First-principles data

Q: What does DFT-PBEsol give for AlInP2 (P3m1)?
A: The V/N is 22.8 Å³/atom.

Task: estimate the DFT (LDA) result for GeSiO4 (Pmn21) (+4.5% shear strain between [001] and [100]).
Answer: me* 0.39 mₑ

Q: What does DFT-r2SCAN give for Ti2Sc2O7 (C2/m) (biaxially strained by -0.75% in the (010) plane)?
A: The longest Sc–X distance (X = first-shell neighbor) is 2.172 angstrom and the out-of-plane strain normal to (010) is 0.949 %.

Task: estimate the MACE-MPA-0 (machine-learned potential) result for Nb2S5 (I4/mmm).
Answer: elastic stiffness c44 4.42 GPa

Q: What does DFT-PBEsol give for B5P3As2 (R3m) (+3% uniaxial deformation along [0001])?
A: The calculated smallest direct gap is 2.535 eV.

Q: What does DFT-PBEsol give for Cd2Au3 (C2/m) (-1% uniaxial deformation along [010])?
A: The lattice parameter along the a axis is 9.214 angstrom, the b-axis lattice constant is 4.106 angstrom, the unit-cell edge length c is 6.543 angstrom, the volumetric mass density is 15.11 g cm⁻³, the avg. NN distance rNN is 2.884 angstrom and the smallest first-neighbour distance of cadmium is 2.882 angstrom.

Task: estimate the DFT-PBEsol result for GaAl4N5 (R3m).
Answer: volumetric mass density 3.858 g cm⁻³, avg. NN distance rNN 1.898 angstrom, lattice parameter along the a axis 3.113 angstrom, unit-cell edge length c 38.12 angstrom and mean distance between the aluminum site and the 4 closest atoms 1.900 angstrom

Q: What does RPBE give for RuBC (P-6m2) (remark: not the ground state)?
A: The calculated bandgap energy is 0.00 eV.